First-principles data

When NH adsorbed on Rh(111) precovered with 4.0 C per nm² (1.01 nm² cell) is calculated with rev-vdW-DF2 (remark: the layer rearranges into a higher form than its reference, and a lower one may exist), the shortest interfacial N–Rh bond, adsorbate N to surface Rh is 1.97 Å and the intra-adsorbate N–H bond length is 1.03 Å.